r2SCAN-L run on CoNiCuAl2 in P3m1 finished: density of states N(E) averaged over approximately EF ± 0.4 eV = 0.608 states/eV per atom
rev-vdW-DF2 run on orthorhombic ordered GeS0.25Se0.75 in Cmc2_1, orthorhombic, 2D sheet, 1 layer finished: electron affinity (EA) = 3.54 eV
HISS run on orthorhombic RbCuO2 in Cmcm, orthorhombic, (100) surface plane, 7.3 Å film finished: calculated direct band gap = 3.458 eV
PBEsol run on monoclinic BiIn3S6 in P2_1/m, monoclinic, (010) surface plane, 3.9 Å film finished: γ_surf = 0.30 J/m^2